Computed values

MACE-MPA-0 (machine-learned potential) predicts that Sn3Ge3Se2STe3 in Cm has a volume of 28 Å^3/atom.
PBE predicts that a (11-20)-oriented trigonal InAgAu3 surface in P3m1 (film thickness 9.2 Å) has an average nearest-neighbour interatomic distance of 2.792 angstrom, a vertical distance between the film's topmost and bottommost nuclei of 6.995 angstrom and a shortest interatomic contact of 2.745 angstrom.
PBEsol gives orthorhombic Al2Ga2Sr in Imm2 a volume of 21 Å^3/atom.
PBEsol gives the (11-20) surface of InGaAlSb3 in P3m1 (4.4 Å film) a surface formation energy of 0.4 J m-2.
PBE predicts that a (11-20)-oriented rhombohedral Ge5Si2C3 surface in R3m (film thickness 5.2 Å) has an average nearest-neighbour interatomic distance of 1.999 angstrom, a vertical distance between the film's topmost and bottommost nuclei of 4.946 angstrom and a shortest interatomic contact of 1.508 angstrom.
LDA predicts that the (0001) surface of Mn3Ga in P63/mmc (8.1 Å film) has a surface formation energy of 2.1 J m-2.
PBEsol predicts that a (010)-oriented orthorhombic Sc5YN6 surface in Cmmm (film thickness 20.4 Å) has a surface formation energy of 1.5 J m-2.
PBEsol gives a neutral C interstitial in trigonal TiZrHfN3 in P3m1 (24 atoms per supercell) an electronic density of states near the Fermi level (within about 0.4 eV) of 0.295 states/eV per atom.
PET-OMat-S (machine-learned potential) predicts that CsMoFeP2 in I-4m2 has a volume of 23 Å^3/atom.
PET-OMAD-S (machine-learned potential) gives the (11-20) surface of SnZnSeTe in R3m (4.1 Å film) a surface formation energy of 0.1 J m-2.
PBE0@PBE gives a (10-10)-oriented hexagonal SrNaAs surface in P-62m (film thickness 20.2 Å) a valence band maximum below the vacuum level of 3.6 eV.
PBE+D3 gives a neutral F interstitial in rutile SnO2 in P42/mnm (24-atom cell) a net spin magnetic moment per cell of 1 μB and a maximum local spin moment of 0.337 μB.
HSE06@PBE predicts that the (10-10) surface of wurtzite CdSe in P63mc (7.4 Å film) has a computed direct band gap of 2.127 eV. When bulk CdSe (P63mc) is measured, the band gap is 1.74 eV (300 K).
PBEsol gives a (0001) slab of AuMg3 (roughly 13 Å in thickness, outermost Mg sites occupied by Hg) an electron work function of 4.3 eV.
PBE predicts that substitutional Ta on the Ti site in rhombohedral TiBaO3 in R3m (1/7 substitution) has an energy of substitution of 0.6 eV.
PBEsol gives an atomically thin sheet of Ga8Se5S3 an electron band mass of 0.21 m_0.
PBE gives a (10-10)-oriented wurtzite InN surface (film thickness 9.3 Å) a valence band maximum below the vacuum level of 5.1 eV.
PBEsol predicts that orthorhombic CrTi2N3 in Immm (remark: doubtful: it includes the strain energy of another functional's geometry) has a ΔHf of -1.5 eV atom⁻¹.
PBEsol gives cubic NbTa in Pm-3m (remark: without LO-TO splitting) a highest optical phonon frequency at Γ of 196 cm^-1.
PET-OMat-S+D3(BJ) (machine-learned potential) gives hexagonal GaInSe2 in P6_3mc (remark: without LO-TO splitting) a highest optical phonon frequency at Γ of 261 cm^-1.
PBEsol predicts that a (11-20)-oriented trigonal PtSeTe surface in P3m1 (film thickness 9.8 Å) has a surface formation energy of 0.9 J m-2.
PET-OMAD-S (machine-learned potential) predicts that a (11-20)-oriented trigonal GePb3C3Sn surface in P3m1 (film thickness 7.9 Å) has a surface formation energy of 0.9 J m-2.
PBE+D3(BJ) predicts that a (10-10)-oriented wurtzite AlAs surface (film thickness 3.5 Å) has an EA of 3.2 eV. When AlAs (zincblende, F-43m) is measured, the electron affinity is 3.5 eV (298 K).
rVV10 gives a neutral Se monovacancy (next to 3 W) in hexagonal MoWSe4 in P-6m2 (24 atoms per supercell) a mean outward relaxation of the nearest neighbours around the defect of -0.087 angstrom and a maximum change in position of a host atom of 0.104 angstrom.